Heusler MnCo₂Sn, shear strain of +1.12% between the [110] and [001] directions | HSE (remark: doubtful) | E(ε) − E(0): 0.546 meV atom⁻¹ | shear stress component: 1.039 GPa
YZnPO [R3̄m], shear strain of +2.25% between the [11̄00] and [112̄0] directions | r2SCAN+rVV10 | E(ε) − E(0): 1.651 meV atom⁻¹ | shear stress component: 1.445 GPa
NiAs-type SnCu, (101̄0)-plane biaxial strain: +1.2% | HSE03 | E(ε) − E(0): 2.259 meV atom⁻¹ | avg. in-plane stress (+ = tension): 1.409 GPa
silicon (Si) [Ia3̄], (111)-plane biaxial strain: +0.5% | GFN1-xTB (tight binding) | E(ε) − E(0): 0.411 meV atom⁻¹ | avg. in-plane stress (+ = tension): 0.652 GPa
B₅P₃Sb₂ [R3m], (0001)-plane biaxial strain: +3% | r²SCAN | E(ε) − E(0): 25.69 meV atom⁻¹ | avg. in-plane stress (+ = tension): 9.095 GPa
Al3GaSb2Bi2 [Fmm2], -3% uniaxial strain along [010], other dimensions held | PBEsol+D3(BJ) | E(ε) − E(0): 8.412 meV atom⁻¹ | uniaxial tensile stress (negative in compression): -3.028 GPa
TiZr₂S₂Se₄ [C2/m], (010)-plane biaxial strain: +2.25% | rVV10 | E(ε) − E(0): 6.081 meV atom⁻¹ | avg. in-plane stress (+ = tension): 1.725 GPa
KNa₂P [Pmmn], (001)-plane biaxial strain: +0.75% | GGA-PBEsol | E(ε) − E(0): 0.306 meV atom⁻¹ | avg. in-plane stress (+ = tension): 0.237 GPa
GeC [P-6m2], -2% biaxial strain in the (0001) plane | GGA-PBEsol | E(ε) − E(0): 15.49 meV atom⁻¹ | avg. in-plane stress (+ = tension): -10.44 GPa
bismuth oxyselenide (Bi₂O₂Se) [I4/mmm], (110)-plane biaxial strain: -3% | SCAN+rVV10 | E(ε) − E(0): 20.51 meV atom⁻¹ | avg. in-plane stress (+ = tension): -6.180 GPa
ordered Ga₀.₈₇₅Al₀.₁₂₅S [P3m1], ε_[112̄0] = -1%, uniaxial | PET-MAD-S 1.6+D3(BJ) (machine-learned potential) | E(ε) − E(0): 0.694 meV atom⁻¹ | uniaxial tensile stress (negative in compression): -1.087 GPa
ordered In₀.₂Al₀.₈P₀.₆As₀.₄ [Imm2], (001)-plane biaxial strain: -1.2% | SevenNet-l3i5 (machine-learned potential) | E(ε) − E(0): 2.066 meV atom⁻¹ | avg. in-plane stress (+ = tension): -1.207 GPa
RbIn₄I₅ [I4/m], (001)-plane biaxial strain: +2.25% | r²SCAN | E(ε) − E(0): 4.714 meV atom⁻¹ | avg. in-plane stress (+ = tension): 0.699 GPa
NaAgGa₂Te₄ [I4̄], (001)-plane biaxial strain: -1.5% | PET-OMat-S (machine-learned potential) | E(ε) − E(0): 1.524 meV atom⁻¹ | avg. in-plane stress (+ = tension): -0.477 GPa
In3AlAs4 [P3m1], +0.75% biaxial strain in the (0001) plane | r2SCAN+D3(BJ)-ATM | E(ε) − E(0): 1.263 meV atom⁻¹ | avg. in-plane stress (+ = tension): 0.999 GPa
wurtzite boron arsenide, biaxially strained by +1% in the (101̄0) plane, cell otherwise fixed | r²SCAN | E(ε) − E(0): 3.164 meV atom⁻¹ | avg. in-plane stress (+ = tension): 3.714 GPa